DFT results

In the lab, K2TiCl6 (Fm-3m) shows a density of 2.4 g/cm³ (298 K). With PBE, we obtain for K2PtCl6-type potassium hexachlorotitanate(IV) a density of 2.22 g/cm³, an energy above competing phases of -25 meV/atom and a cohesive energy of 3.57 eV/atom.